{"formula": "bare W(110)", "case": "reaction Hf(NMe2)4 → C8H23HfN4* + H* (by C-H scission; Hf(NMe2)4 = tetrakis(dimethylamido)hafnium), 1.13 nm² cell", "xc": "optB88-vdW//r2SCAN+rVV10", "remark": "r2SCAN+rVV10 missed its lab check on barriers", "activation barrier relative to the adsorbed state [eV]": 0.44, "E_TS relative to the separated reactants [eV]": -2.92}
{"formula": "AlIr", "sg": "Pm-3m", "case": "unsupported (110) film with a thickness of 1.06 nm, made, thickness: 5 atomic layers, top-side adsorbate: ordered H at 7.9 atoms/nm², temperature: 300 K, transport direction: [001]", "xc": "PBEsol on rescaled r2SCAN geometries", "remark": "not checked against measurements", "ballistic Landauer conductance per unit width at μ − E_F = -0.2 eV [G₀/nm]": 9.86, "ballistic Landauer conductance per unit width at μ − E_F = -0.1 eV [G₀/nm]": 9.07, "ballistic Landauer conductance per unit width at μ − E_F = +0.1 eV [G₀/nm]": 8.26, "ballistic Landauer conductance per unit width at μ − E_F = +0.2 eV [G₀/nm]": 7.79}